Crystal, System, Method, Remark, "Combined formation (lowest) and long-range migration energy, E_f + E_b, in the +1 charge state [eV]"
interstitial H in amorphous InGaZnO4 of low density (4.75 g/cm³), "168-atom sample no. 3, Fermi level at the conduction band minimum, against ½H2", r²SCAN, "a learned potential made the glass; the activation energy is too high, to judge by measurements", 0.47